Relaxed structures from a DFT study of interstitial Mn in InAl7N8 (Cm)

They can include metastable forms and reference structures, such as a clean host or a free molecule. Learned potentials proposed many of the starting structures, and made any amorphous part.

A periodic cell (Al28In4MnN32, charge -1, atomic moments summing to 2.4 μB), relaxed in HSE06:
65
Lattice="-5.0701 6.3149 5.4776 5.0701 6.3149 -5.4776 -5.1002 6.3149 -5.4806" pbc="T T T"
Al 0 11.074 -8.309
N -0.526 9.444 -7.586
Al -2.348 9.445 -7.525
Al 2.474 9.444 -7.389
Al -2.522 12.591 -7.284
N -0.606 12.559 -7.263
Al -2.649 15.759 -7.249
N -2.931 6.287 -5.453
In -5.056 6.617 -5.525
N -2.609 9.444 -5.536
In -0.108 9.444 -5.536
In -5.056 12.271 -5.524
N -2.932 12.6 -5.453
N 2.147 9.444 -5.441
Al -0.075 12.612 -5.447
N -3.18 15.759 -5.418
N -5.698 14.185 -4.577
N -5.697 17.333 -4.577
Al -2.476 7.858 -4.538
Al -2.476 11.029 -4.538
Al -2.559 14.175 -4.534
N -0.555 7.749 -4.427
Al 2.246 7.739 -4.407
N -0.555 11.139 -4.427
N -6.118 7.826 -4.17
N -6.118 11.062 -4.169
N 1.951 4.734 -2.781
N -3.234 7.893 -2.751
N -3.234 10.995 -2.751
Al -5.071 14.129 -2.832
N -3.2 4.725 -2.74
Al -0.051 4.776 -2.744
N -3.2 14.163 -2.74
N 1.784 7.843 -2.578
Al -5.158 7.867 -2.634
Al -0.084 7.857 -2.634
Al -5.159 11.02 -2.633
Al -0.085 11.031 -2.634
N -0.738 3.129 -2.065
N -0.793 6.302 -1.957
N -0.794 12.585 -1.958
N -5.814 9.444 -1.862
Al -2.647 6.297 -1.842
Al -2.554 9.444 -1.845
N -0.658 9.444 -1.801
Al -7.592 12.611 -1.807
N -5.676 12.643 -1.786
Al -2.647 12.591 -1.842
Mn 0.78 3.127 -0.897
N -3.231 6.326 -0.012
N -2.941 9.444 -0.002
Al -0.03 9.444 0.032
Al -5.146 12.59 0.031
N -3.232 12.562 -0.012
In -5.043 9.444 0.076
Al -0.973 3.13 0.45
Al -2.472 7.835 0.883
Al -7.629 11.027 0.943
Al -2.472 11.054 0.882
N -5.752 7.744 0.994
N -5.752 11.143 0.994
Al -2.824 4.833 1.07
Al -5.121 7.797 2.733
N -3.119 7.839 2.697
N -3.286 4.73 2.899

A periodic cell (Al28In4MnN32, atomic moments summing to 1.1 μB), relaxed in HSE06 with forces of up to 0.10 eV/Å left:
65
Lattice="-5.0701 6.3149 5.4776 5.0701 6.3149 -5.4776 -5.1002 6.3149 -5.4806" pbc="T T T"
Al -0.094 11.121 -8.076
N -0.743 9.473 -7.367
Al -2.596 15.789 -7.369
Al -2.618 9.474 -7.258
Al -2.525 12.668 -7.279
N -0.618 12.697 -7.242
N -3.213 15.796 -5.644
In -5.044 6.297 -5.459
N 2.157 9.473 -5.457
In -5.045 12.646 -5.459
N -2.948 6.302 -5.446
Al 0.002 6.294 -5.416
N 1.961 6.279 -5.421
Al -5.089 9.471 -5.41
N -3.149 9.474 -5.416
In 0.056 9.472 -5.447
N -2.948 12.646 -5.445
N -0.643 7.772 -4.478
Al -2.524 7.882 -4.513
Al 2.57 7.879 -4.532
N -5.726 7.988 -4.462
N -5.725 10.954 -4.463
Al -2.523 11.064 -4.512
N -0.643 11.172 -4.477
Al -2.479 14.235 -4.513
N -5.665 14.357 -4.431
N -5.668 17.219 -4.43
Mn -3.966 15.784 -3.677
Al 0.013 4.756 -2.698
N 1.934 4.76 -2.682
Al -5.081 7.918 -2.721
N -3.174 7.906 -2.708
Al 0.001 7.863 -2.745
N 1.909 7.872 -2.747
Al -5.081 11.025 -2.72
N -3.174 11.039 -2.707
Al 0.003 11.082 -2.744
N -3.211 4.78 -2.601
Al -5.165 14.138 -2.597
N -3.213 14.161 -2.598
N -5.769 9.472 -1.961
N -0.683 6.324 -1.934
N -0.626 9.472 -1.914
N -0.683 12.621 -1.933
Al -2.429 3.158 -1.812
N -0.52 3.158 -1.784
Al -2.577 6.332 -1.801
Al -2.523 9.472 -1.848
Al -7.597 12.595 -1.802
N -5.69 12.562 -1.766
Al -2.577 12.611 -1.796
Al -0.08 9.477 -0.141
In -5.04 9.473 -0.006
N -2.913 9.472 0.013
Al -5.065 6.335 0.064
N -3.108 6.352 0.053
Al -2.499 4.752 0.944
N -5.685 7.797 1.036
Al -2.479 7.913 0.99
Al -7.554 11.021 0.954
Al -2.484 11.031 0.992
N -5.689 11.148 1.034
N -3.159 4.76 2.728
Al -5.054 7.874 2.783
N -3.134 7.873 2.795

A periodic cell (Al28In4MnN32, charge -3, atomic moments summing to 1.6 μB), relaxed in HSE06 with forces of up to 0.27 eV/Å left:
65
Lattice="-5.0701 6.3149 5.4776 5.0701 6.3149 -5.4776 -5.1002 6.3149 -5.4806" pbc="T T T"
N -1.5 11.98 -9.111
Al -0.026 11.247 -8.117
N -0.921 9.585 -7.682
Al -2.376 12.529 -7.487
Al -2.761 9.49 -7.354
Al -2.525 15.725 -7.407
Al 2.486 9.414 -7.239
N -0.377 12.802 -7.068
Al -4.843 15.729 -5.715
In 0.075 9.388 -5.623
In -4.991 12.622 -5.569
N -2.966 15.666 -5.556
N -3.171 9.456 -5.476
N -2.888 12.571 -5.547
N 2.247 9.392 -5.358
N -5.588 7.936 -4.552
Al -2.614 7.868 -4.552
Al -2.493 11.005 -4.577
Al -2.462 14.118 -4.569
Al 2.698 7.708 -4.499
N -0.742 7.775 -4.522
N -5.683 10.966 -4.515
N -0.611 11.076 -4.496
N -5.713 14.302 -4.53
Mn -6.201 16.305 -4.193
Al -0.001 7.807 -2.838
Al -5.039 7.902 -2.77
Al -5.06 11.052 -2.777
N -3.171 14.192 -2.792
N -3.129 4.732 -2.666
Al -0.262 4.714 -2.695
N 1.916 7.836 -2.739
N -3.146 7.94 -2.707
N -3.149 11.015 -2.749
Al -0.004 11.021 -2.743
Al -5.088 14.293 -2.737
N 1.538 4.71 -2.569
N -0.782 6.344 -1.962
N -0.53 9.374 -1.97
N -5.725 9.488 -2.024
N -5.718 12.629 -1.909
Al -2.617 12.611 -1.856
N -0.737 12.577 -1.947
N -0.683 3.093 -1.805
Al -2.64 6.349 -1.785
Al -2.44 9.476 -1.809
Al -7.632 12.605 -1.826
Al -5.237 12.662 -0.06
N -3.334 12.673 -0.091
Al -0.027 3.125 0.009
In -5.093 9.421 -0.034
N -2.943 9.492 0.037
N -8.073 12.597 -0.008
N -3.081 6.281 0.098
In -0.112 12.161 0.098
Al -5.008 6.295 0.155
Al -7.696 11.009 0.93
Al -2.464 4.689 0.967
Al -2.512 7.87 0.977
N -5.775 11.138 0.959
N -5.675 7.767 1.076
Al -2.964 11.247 1.084
N -3.15 4.714 2.762
Al -5.123 7.836 2.833
N -3.217 7.831 2.773

A periodic cell (Al28In4MnN32, charge +5), relaxed in HSE06 with forces of up to 0.33 eV/Å left:
65
Lattice="-5.0701 6.3149 5.4776 5.0701 6.3149 -5.4776 -5.1002 6.3149 -5.4806" pbc="T T T"
In -0.028 12.602 -10.91
Al -0.034 11.024 -8.192
N -0.743 9.486 -7.388
Al -2.633 9.456 -7.28
Al -2.477 12.598 -7.26
N -0.571 12.634 -7.291
Al -2.573 15.749 -7.261
N -3.006 6.3 -5.468
N -3.293 9.335 -5.498
In 0.058 9.361 -5.518
Al -0.074 6.296 -5.358
N 2.152 9.476 -5.417
Al -5.134 15.805 -5.389
N -3.188 15.822 -5.446
N 1.864 6.31 -5.345
N -2.914 12.547 -5.27
Al -3.478 10.866 -4.576
N -5.803 7.946 -4.457
Al -2.569 7.88 -4.512
N -5.513 10.92 -4.468
Al -2.699 14.341 -4.488
N -5.786 17.256 -4.45
N -0.685 7.807 -4.42
Al 2.512 7.865 -4.429
N -0.516 11.19 -4.402
N -5.725 14.341 -4.41
Mn -1.569 12.203 -3.832
N -3.056 11.124 -2.76
N -3.201 4.723 -2.7
Al -0.003 4.732 -2.692
Al -5.085 7.917 -2.739
N -3.182 7.931 -2.703
Al 0.009 7.861 -2.694
Al -5.118 14.234 -2.672
N -3.196 14.228 -2.664
N 1.9 4.745 -2.637
N 1.914 7.851 -2.616
Al -5.175 11.066 -2.609
Al 0.175 10.958 -2.471
N -0.801 12.579 -2.063
N -0.695 6.3 -1.966
Al -2.573 6.314 -1.875
N -5.76 9.46 -1.918
N -0.622 3.124 -1.847
Al -2.515 3.189 -1.814
Al -2.466 9.445 -1.795
N -0.56 9.439 -1.758
N -5.643 12.644 -1.754
Al -7.565 12.657 -1.788
Al -2.747 12.698 -1.64
Al -4.887 6.437 -0.147
Al -0.148 3.009 -0.042
N -3.04 6.311 0.041
In -0.092 6.42 -0.038
In -5.086 9.465 0.04
N -2.994 9.464 0.033
Al -2.45 4.719 0.975
Al -2.502 7.924 0.996
Al -2.558 11.042 1.026
Al -7.631 11.061 0.981
N -5.843 7.597 1.072
N -5.757 11.114 1.055
N -3.065 4.742 2.783
Al -5.044 7.898 2.793
N -3.17 7.861 2.767

A periodic cell (Al28In4MnN32, charge +7), relaxed in HSE06 with forces of up to 0.15 eV/Å left:
65
Lattice="-5.0701 6.3149 5.4776 5.0701 6.3149 -5.4776 -5.1002 6.3149 -5.4806" pbc="T T T"
Al 0.147 11.25 -8.24
N -0.648 9.457 -7.475
Al -2.498 12.614 -7.308
N -0.592 12.622 -7.282
Al -2.634 15.773 -7.325
Al -3.489 9.457 -7.118
N -2.993 6.308 -5.471
Al -0.052 6.33 -5.463
N 1.886 6.369 -5.506
N 2.173 9.458 -5.486
N -2.992 12.608 -5.47
Al -0.052 12.586 -5.463
Al -5.051 15.773 -5.503
N -3.153 15.774 -5.47
In 0.058 9.458 -5.375
Al -5.245 9.458 -5.258
N -3.296 9.458 -5.321
Al -2.519 14.21 -4.572
N -0.689 7.784 -4.488
Al -2.587 7.891 -4.503
Al 2.509 7.862 -4.519
Al -2.586 11.025 -4.503
N -0.688 11.131 -4.489
N -5.78 7.916 -4.41
N -5.78 10.999 -4.409
N -5.842 14.407 -4.377
N -5.843 17.139 -4.377
Mn -6.704 15.775 -3.227
N 2.007 4.621 -2.766
Al -0.075 4.793 -2.78
Al -4.925 13.982 -2.762
N -3.097 4.697 -2.74
N 1.906 7.845 -2.72
Al -5.101 7.9 -2.685
N -3.168 7.889 -2.684
Al -0.029 7.868 -2.734
Al -5.101 11.016 -2.684
N -3.168 11.028 -2.684
Al -0.028 11.048 -2.735
N -3.098 14.219 -2.739
N -5.788 9.457 -1.95
N -0.675 6.316 -1.937
N -0.674 12.6 -1.938
Al -2.448 3.143 -1.837
N -0.402 3.143 -1.783
Al -2.571 6.305 -1.836
Al -2.507 9.459 -1.837
N -0.56 9.458 -1.808
Al -7.567 12.616 -1.83
N -5.662 12.609 -1.805
Al -2.57 12.611 -1.836
N -3.184 6.234 -0.027
In 0.004 6.296 -0.005
In -5.08 9.457 -0.021
In 0.003 12.619 -0.005
N -2.934 9.458 0.06
Al -2.664 7.752 0.823
Al -2.67 11.165 0.822
Al -7.586 11.023 0.905
Al -2.561 4.74 0.959
N -5.706 7.756 0.97
N -5.702 11.159 0.97
Al -5.144 7.808 2.696
N -3.062 7.979 2.711
N -3.165 4.757 2.757

A periodic cell (Al28In4MnN32, charge -2, atomic moments summing to 2.8 μB), relaxed in HSE06:
65
Lattice="-5.0701 6.3149 5.4776 5.0701 6.3149 -5.4776 -5.1002 6.3149 -5.4806" pbc="T T T"
Al -0.006 11.078 -8.335
N -0.543 9.444 -7.615
Al -2.372 9.445 -7.533
Al 2.473 9.444 -7.382
Al -2.513 12.597 -7.286
N -0.596 12.557 -7.266
Al -2.652 15.759 -7.24
In -5.008 6.746 -5.567
In -0.126 9.444 -5.564
In -5.008 12.141 -5.567
N -2.593 9.444 -5.547
Al -5.119 15.759 -5.453
N 2.122 9.444 -5.438
N -2.857 12.63 -5.45
Al -0.098 12.622 -5.439
N -3.167 15.758 -5.41
Al -2.481 7.851 -4.554
Al -2.481 11.037 -4.553
N -5.666 14.155 -4.613
N -5.665 17.362 -4.613
Al -2.536 14.184 -4.522
Al 2.198 7.731 -4.398
N -0.542 7.758 -4.43
N -0.541 11.13 -4.43
N -6.18 7.819 -4.127
N -6.18 11.067 -4.128
Al -5.076 14.125 -2.858
N 1.983 4.746 -2.81
N -3.247 7.897 -2.763
N -3.247 10.991 -2.763
N -3.206 4.717 -2.738
Al -0.028 4.78 -2.705
N -3.206 14.171 -2.738
N 1.761 7.844 -2.559
Al -5.17 7.868 -2.632
Al -0.102 7.857 -2.626
Al -5.171 11.02 -2.632
Al -0.102 11.032 -2.625
N -0.744 3.129 -2.054
N -0.825 6.316 -1.972
N -0.826 12.572 -1.972
Al -2.557 9.444 -1.856
Al -2.662 6.297 -1.847
N -5.81 9.444 -1.84
N -0.666 9.444 -1.805
Al -7.583 12.606 -1.808
N -5.666 12.645 -1.789
Al -2.662 12.592 -1.846
Mn 0.742 3.129 -0.84
N -3.249 6.329 -0.02
N -2.915 9.444 -0.011
N -7.926 12.572 0.028
Al -5.169 12.58 0.038
N -3.25 12.559 -0.02
In -5.013 9.444 0.094
Al -1.027 3.128 0.505
Al -2.437 7.818 0.86
Al -2.437 11.07 0.859
N -5.726 7.759 1.024
Al -7.606 11.017 0.955
N -5.726 11.128 1.024
Al -2.872 4.842 1.08
N -3.087 7.828 2.668
Al -5.098 7.793 2.773
N -3.309 4.729 2.919

A periodic cell (Al28In4MnN32, charge +5, atomic moments summing to 3.6 μB), relaxed in HSE06 with forces of up to 0.18 eV/Å left:
65
Lattice="-5.0701 6.3149 5.4776 5.0701 6.3149 -5.4776 -5.1002 6.3149 -5.4806" pbc="T T T"
Al 0.124 11.101 -8.162
N -0.573 9.443 -7.539
Al -2.49 12.597 -7.297
N -0.587 12.589 -7.289
Al -2.614 15.758 -7.315
Al -3.402 9.443 -7.102
N -2.988 6.299 -5.46
Al -0.078 6.327 -5.46
N 1.866 6.389 -5.511
In -0.053 9.442 -5.491
N 2.123 9.443 -5.482
In -5.089 12.591 -5.467
N -2.988 12.586 -5.46
Al -0.079 12.558 -5.46
Al -5.039 15.758 -5.516
N -3.148 15.757 -5.455
In -5.089 18.925 -5.467
Al -5.23 9.443 -5.264
N -3.284 9.442 -5.303
Al -2.513 14.18 -4.551
N -0.687 7.778 -4.468
Al -2.576 7.87 -4.471
Al 2.495 7.873 -4.5
Al -2.577 11.014 -4.471
N -0.687 11.107 -4.468
N -5.794 7.916 -4.411
N -5.794 10.97 -4.411
N -5.839 14.358 -4.393
N -5.839 17.157 -4.393
Mn -6.797 15.758 -3.467
N 1.965 4.639 -2.758
Al -0.068 4.781 -2.761
N -3.082 4.689 -2.734
N 1.901 7.826 -2.702
Al -5.102 7.879 -2.678
N -3.174 7.883 -2.656
Al -0.013 7.862 -2.724
Al -5.103 11.006 -2.677
N -3.174 11.002 -2.656
Al -0.014 11.024 -2.723
Al -4.947 14.1 -2.684
N -3.083 14.196 -2.733
N -0.681 6.308 -1.926
N -5.787 9.443 -1.94
N -0.682 12.578 -1.926
Al -2.457 3.128 -1.831
N -0.393 3.128 -1.767
Al -2.574 6.282 -1.841
Al -2.478 9.442 -1.802
N -0.567 9.443 -1.803
Al -7.56 12.603 -1.819
N -5.657 12.611 -1.811
Al -2.574 12.603 -1.841
N -3.205 6.181 -0.033
In -5.076 9.442 -0.006
N -2.914 9.443 0.136
Al -2.702 7.673 0.823
Al -2.701 11.212 0.824
Al -7.582 11.02 0.926
Al -2.575 4.697 0.977
N -5.7 7.738 0.985
N -5.7 11.146 0.984
Al -5.138 7.79 2.718
N -3.105 7.932 2.719
N -3.169 4.745 2.775

A periodic cell (Al28In4MnN32, charge +7, atomic moments summing to 3.6 μB), relaxed in HSE06 with forces of up to 0.13 eV/Å left:
65
Lattice="-5.0701 6.3149 5.4776 5.0701 6.3149 -5.4776 -5.1002 6.3149 -5.4806" pbc="T T T"
Al 0.037 11.078 -8.184
N -0.782 9.423 -7.509
Al -2.579 15.799 -7.363
Al -2.513 12.648 -7.307
N -0.624 12.601 -7.344
Al -2.788 9.527 -7.09
Al -4.905 15.851 -5.613
In 5.054 6.309 -5.463
Al -0.005 6.35 -5.482
N 1.908 6.391 -5.488
In 0.021 9.462 -5.504
N 2.111 9.457 -5.47
Al -0.148 12.487 -5.549
In -5.036 12.599 -5.49
N -3.034 15.802 -5.457
N -2.977 6.358 -5.45
Al -5.161 9.495 -5.384
N -2.921 12.633 -5.441
N -3.231 9.488 -5.332
Al 2.528 7.902 -4.502
N -0.715 11.073 -4.462
Al -2.451 14.202 -4.531
N -0.712 7.789 -4.441
Al -2.63 7.935 -4.433
N -5.735 7.979 -4.436
N -5.763 10.994 -4.438
Al -2.594 11.038 -4.432
N -5.53 14.421 -4.403
N -5.83 17.125 -4.449
N -3.168 4.712 -2.721
N 1.935 4.719 -2.715
Al -0.013 4.778 -2.682
Al -5.08 7.898 -2.68
Al 0.008 7.885 -2.683
N 1.91 7.877 -2.716
Al -5.071 11.029 -2.712
Al 0.022 11.056 -2.733
N -3.053 14.225 -2.723
N -3.176 7.913 -2.634
N -3.162 11.019 -2.623
Al -4.906 14.11 -2.589
N -5.771 9.473 -1.978
N -0.698 6.342 -1.918
N -0.65 12.618 -1.938
Al -2.463 3.187 -1.82
N -0.54 3.187 -1.774
Al -2.599 6.304 -1.81
Al -2.458 9.45 -1.773
N -0.544 9.481 -1.818
Al -7.548 12.628 -1.845
N -5.642 12.619 -1.794
Al -2.544 12.609 -1.824
N -3.27 6.174 -0.036
In -5.176 9.597 -0.047
N -2.915 9.412 0.177
Al -3.439 7.709 0.884
Al -2.697 11.226 0.925
Al -2.542 4.744 0.97
N -5.48 7.767 0.992
Al -7.596 11.083 0.987
N -5.707 11.256 1.046
Mn -1.628 9.227 1.725
N -3.058 7.969 2.719
N -3.155 4.782 2.769
Al -5.145 7.916 2.851

A periodic cell (Al28In4MnN32, charge +3, atomic moments summing to 1.9 μB), relaxed in HSE06:
65
Lattice="-5.0701 6.3149 5.4776 5.0701 6.3149 -5.4776 -5.1002 6.3149 -5.4806" pbc="T T T"
Al -0.1 11.217 -8.096
N -0.587 9.46 -7.551
Al -2.56 9.46 -7.321
Al -2.512 12.669 -7.287
Al -2.62 15.774 -7.272
N -0.596 12.715 -7.237
N 1.979 6.319 -5.468
N -3.1 9.46 -5.483
In 0.054 9.46 -5.504
N 2.147 9.46 -5.474
In -5.035 12.622 -5.5
N -2.943 12.625 -5.473
Al 0.038 6.299 -5.422
Al -5.067 9.46 -5.443
N -3.026 15.775 -5.311
Al -2.506 7.88 -4.564
Al -2.506 11.04 -4.564
N -0.628 7.773 -4.515
Al 2.583 7.903 -4.515
N -5.713 7.977 -4.483
N -5.713 10.943 -4.482
N -0.628 11.147 -4.515
Al -2.374 14.117 -4.543
N -5.675 14.337 -4.434
N -5.675 17.213 -4.434
Mn -4.273 15.775 -3.855
N -3.213 4.647 -2.778
N -3.188 7.868 -2.762
Al 0.001 7.857 -2.767
N -3.188 11.052 -2.762
Al 0.001 11.063 -2.767
N -3.213 14.273 -2.779
Al 0.055 4.739 -2.691
N 1.979 4.757 -2.692
Al -5.094 7.928 -2.741
N 1.911 7.884 -2.704
Al -5.094 10.992 -2.741
Al -5.17 14.018 -2.618
N -0.695 6.301 -1.966
Al -2.566 9.46 -2
N -0.65 9.46 -1.951
N -0.694 12.619 -1.967
N -5.778 9.46 -1.929
Al -2.417 3.145 -1.781
N -0.523 3.145 -1.814
Al -2.573 6.314 -1.843
N -5.666 12.519 -1.759
Al -7.582 12.565 -1.809
Al -2.572 12.606 -1.844
Al -0.794 9.46 -0.142
N -3.091 6.286 0.01
In -4.983 9.46 -0.017
N -2.774 9.46 -0.031
In -10.105 12.612 -0.023
N -8.013 12.609 0.004
Al -5.032 6.306 0.055
Al -7.444 11.117 0.934
Al -2.488 4.702 0.963
N -5.593 7.782 1.029
Al -2.542 7.815 0.993
N -5.593 11.139 1.029
Al -2.542 11.105 0.992
N -3.159 4.721 2.774
N -3.091 7.849 2.786
Al -5.015 7.866 2.787

A periodic cell (Al28In4MnN32, charge +1, atomic moments summing to 3.7 μB), relaxed in HSE06 with forces of up to 0.10 eV/Å left:
65
Lattice="-5.0701 6.3149 5.4776 5.0701 6.3149 -5.4776 -5.1002 6.3149 -5.4806" pbc="T T T"
Al -0.122 11.148 -8.105
N -0.712 9.472 -7.418
Al -2.612 9.472 -7.277
Al -2.527 12.654 -7.286
Al -2.591 15.787 -7.324
N -0.61 12.695 -7.245
In -5.061 6.31 -5.467
N -2.963 6.334 -5.462
In 0.036 9.472 -5.467
In -5.061 12.635 -5.467
N -2.963 12.611 -5.461
N -3.126 15.789 -5.521
Al 0.012 6.305 -5.416
N 1.951 6.307 -5.431
Al -5.069 9.472 -5.401
N -3.134 9.472 -5.427
N 2.137 9.472 -5.412
Al -2.46 14.144 -4.554
N -0.642 7.777 -4.479
Al -2.518 7.898 -4.515
Al 2.569 7.884 -4.499
N -5.724 7.994 -4.457
N -5.724 10.951 -4.457
Al -2.519 11.047 -4.515
N -0.642 11.167 -4.479
N -5.728 14.327 -4.448
N -5.729 17.247 -4.449
Mn -3.982 15.787 -3.63
Al 0.02 4.759 -2.696
N 1.936 4.757 -2.691
Al -5.081 7.925 -2.718
N -3.173 7.904 -2.711
Al 0.005 7.864 -2.744
N 1.911 7.877 -2.711
Al -5.081 11.019 -2.718
N -3.173 11.04 -2.711
Al 0.004 11.08 -2.744
N -3.142 4.757 -2.645
Al -5.192 14.11 -2.625
N -3.144 14.186 -2.643
N -5.771 9.472 -1.951
N -0.681 6.324 -1.94
Al -2.523 9.472 -1.857
N -0.611 9.472 -1.904
N -0.681 12.621 -1.94
N -0.51 3.157 -1.778
Al -2.566 6.341 -1.799
Al -7.597 12.605 -1.808
N -5.681 12.563 -1.766
Al -2.565 12.603 -1.798
Al -2.383 3.157 -1.695
Al -0.192 9.473 -0.115
N -3.119 6.322 0.046
In -5.036 9.472 -0.008
N -2.911 9.472 0.003
Al -5.059 6.325 0.062
Al -7.528 11.117 0.923
Al -2.501 4.746 0.979
N -5.678 7.794 1.033
Al -2.522 7.893 0.975
Al -2.523 11.052 0.975
N -5.677 11.15 1.032
N -3.159 4.753 2.766
Al -5.05 7.87 2.782
N -3.134 7.873 2.786

A periodic cell (Al28In4MnN32, charge -1, atomic moments summing to 3.4 μB), relaxed in HSE06:
65
Lattice="-5.0701 6.3149 5.4776 5.0701 6.3149 -5.4776 -5.1002 6.3149 -5.4806" pbc="T T T"
Al -0.012 11.068 -8.309
N -0.556 9.444 -7.584
Al -2.392 9.444 -7.508
Al 2.459 9.444 -7.382
Al -2.515 12.588 -7.287
N -0.602 12.568 -7.27
Al -2.648 15.759 -7.252
In -5.035 6.594 -5.536
N -2.617 9.444 -5.511
In -0.126 9.444 -5.542
In -5.035 12.295 -5.535
Al -5.117 15.759 -5.457
N 2.116 9.444 -5.428
N -2.903 12.612 -5.45
Al -0.082 12.632 -5.446
N -3.169 15.759 -5.422
N -5.685 14.188 -4.587
N -5.684 17.33 -4.587
Al -2.466 7.849 -4.536
Al -2.465 11.04 -4.535
Al -2.545 14.184 -4.525
N -0.542 7.741 -4.433
Al 2.221 7.712 -4.408
N -0.542 11.147 -4.433
N -6.125 7.812 -4.199
N -6.123 11.073 -4.201
N 1.974 4.743 -2.805
N -3.234 7.89 -2.76
N -3.235 10.998 -2.76
Al -5.082 14.135 -2.831
N -3.207 4.719 -2.738
Al -0.022 4.765 -2.712
Al -5.159 7.866 -2.654
Al -5.159 11.021 -2.655
N -3.207 14.169 -2.738
N 1.788 7.838 -2.578
Al -0.082 7.854 -2.638
Al -0.082 11.034 -2.638
N -0.75 3.129 -1.993
N -0.797 6.303 -1.962
N -0.797 12.585 -1.962
N -5.813 9.444 -1.882
Al -2.55 9.444 -1.858
Al -2.65 6.295 -1.847
N -0.651 9.444 -1.811
Al -7.585 12.616 -1.81
N -5.673 12.634 -1.793
Al -2.65 12.593 -1.846
Mn 0.731 3.128 -0.802
N -3.236 6.338 -0.022
N -2.933 9.444 -0.019
N -3.237 12.55 -0.022
N -7.972 12.59 0.028
Al -5.153 12.57 0.031
In -5.034 9.444 0.062
Al -1.073 3.127 0.478
Al -2.46 7.839 0.869
Al -2.46 11.049 0.868
N -5.738 7.763 1.019
Al -7.615 11.018 0.952
N -5.739 11.124 1.02
Al -2.848 4.86 1.069
N -3.096 7.831 2.673
Al -5.092 7.808 2.766
N -3.281 4.735 2.899

A periodic cell (Al28In4MnN32, charge +4, atomic moments summing to 3 μB), relaxed in DD-RSH-CAM with forces of up to 0.15 eV/Å left:
65
Lattice="-5.0701 6.3149 5.4776 5.0701 6.3149 -5.4776 -5.1002 6.3149 -5.4806" pbc="T T T"
In -0.023 12.597 -10.924
Al -0.034 11.019 -8.187
N -0.735 9.472 -7.394
Al -2.622 9.446 -7.289
N -0.561 12.619 -7.262
Al -2.57 15.755 -7.274
Al -2.473 12.587 -7.245
N -2.996 6.302 -5.466
N -3.291 9.325 -5.502
In -0.032 9.455 -5.459
N -3.202 15.853 -5.465
N 2.122 9.477 -5.421
Al -5.151 15.824 -5.417
Al -0.085 6.304 -5.35
N 1.856 6.303 -5.312
N -2.961 12.551 -5.308
Al -3.487 10.851 -4.577
Al -2.563 7.867 -4.506
N -5.505 10.907 -4.47
Al -2.727 14.381 -4.538
N -0.687 7.802 -4.427
N -5.81 7.937 -4.445
Al 2.501 7.878 -4.425
N -0.324 11.245 -4.399
N -5.705 14.35 -4.419
N -5.785 17.26 -4.444
Mn -1.691 12.366 -3.746
N -3.197 4.707 -2.701
Al -0.007 4.729 -2.702
Al -5.089 7.891 -2.72
N -3.183 7.923 -2.707
Al 0.003 7.865 -2.703
N -3.117 11.097 -2.733
Al -5.115 14.232 -2.672
N -3.176 14.184 -2.69
N 1.898 4.733 -2.637
N 1.912 7.847 -2.614
Al -5.181 11.042 -2.606
Al 0.185 10.97 -2.609
N -0.695 6.297 -1.985
N -0.78 12.575 -2.011
Al -2.571 6.312 -1.876
N -5.764 9.44 -1.915
N -0.626 3.12 -1.837
Al -2.524 3.17 -1.807
Al -2.464 9.449 -1.811
N -0.554 9.46 -1.784
Al -7.554 12.644 -1.787
N -5.633 12.639 -1.757
Al -2.77 12.671 -1.588
Al -4.872 6.328 -0.071
Al -0.152 2.994 -0.032
N -2.99 6.327 0.02
In -0.114 6.411 -0.049
In -5.071 9.447 0.034
N -2.974 9.465 0.027
Al -2.468 4.723 0.972
N -5.829 7.649 1.048
Al -2.484 7.922 0.984
Al -2.551 11.028 1.035
Al -7.625 11.07 0.981
N -5.754 11.107 1.044
N -3.023 4.738 2.796
Al -5.043 7.896 2.792
N -3.167 7.855 2.762

A periodic cell (Al28In4MnN32, charge +3, atomic moments summing to 3.9 μB), relaxed in DD-RSH-CAM with forces of up to 0.15 eV/Å left:
65
Lattice="-5.0701 6.3149 5.4776 5.0701 6.3149 -5.4776 -5.1002 6.3149 -5.4806" pbc="T T T"
Al -0.123 11.205 -8.106
N -0.593 9.46 -7.54
Al -2.568 9.46 -7.319
Al -2.514 12.671 -7.284
Al -2.601 15.775 -7.297
N -0.599 12.706 -7.244
N 1.972 6.331 -5.471
N -3.104 9.46 -5.479
In 0.048 9.459 -5.504
N 2.146 9.46 -5.471
In -5.041 12.63 -5.496
N -2.94 12.624 -5.472
Al 0.046 6.317 -5.428
Al -5.068 9.46 -5.436
N -2.891 15.775 -5.311
Al -2.507 7.881 -4.565
Al -2.507 11.038 -4.565
N -0.633 7.774 -4.507
Al 2.585 7.905 -4.517
N -5.714 7.978 -4.483
N -5.714 10.942 -4.482
N -0.633 11.145 -4.508
Al -2.32 14.077 -4.53
N -5.733 14.323 -4.451
N -5.731 17.225 -4.451
Mn -4.186 15.776 -3.907
N -3.193 4.682 -2.77
N -3.19 7.867 -2.764
Al -0.004 7.861 -2.76
N -3.19 11.054 -2.765
Al -0.004 11.058 -2.76
N -3.194 14.24 -2.771
Al 0.059 4.747 -2.683
N 1.975 4.759 -2.683
Al -5.093 7.921 -2.747
N 1.909 7.887 -2.704
Al -5.093 10.999 -2.746
Al -5.194 14.031 -2.629
N -0.688 6.305 -1.965
Al -2.585 9.46 -2.013
N -0.688 12.614 -1.965
N -5.768 9.46 -1.944
N -0.668 9.46 -1.935
Al -2.405 3.146 -1.767
N -0.52 3.145 -1.813
Al -2.564 6.317 -1.84
N -5.669 12.529 -1.766
Al -7.583 12.563 -1.806
Al -2.564 12.603 -1.84
Al -0.904 9.459 -0.134
N -3.099 6.273 0.006
In -5.012 9.46 -0.018
N -2.817 9.46 -0.031
In -10.111 12.604 -0.018
N -8.01 12.611 0.005
Al -5.025 6.288 0.05
Al -7.39 11.158 0.949
Al -2.486 4.7 0.961
N -5.558 7.762 1.032
Al -2.573 7.795 0.996
Al -2.572 11.124 0.996
N -5.557 11.158 1.031
N -3.161 4.718 2.773
N -3.095 7.846 2.795
Al -5.011 7.858 2.795
